First-principles data

At the r2SCAN+rVV10 level, a surface O atom (bonded to 2 Ga, and to Hf of the adsorbate; 0.5 Å above the adsorbate-free surface's top heavy atom) beside intact adsorbed HfCl4 on bare β-Ga2O3(010) (coverage 0.73 per nm²) (remark: the surface is metastable, as it has a lower form; at best metastable, as a reacted form is lower; a bond of the surface opens) shows a d_min(O–Ga) of 1.89 Å, a length of the longest oxygen–gallium bond of 1.93 Å and a surface–adsorbate O–Hf bond length of 2.10 Å.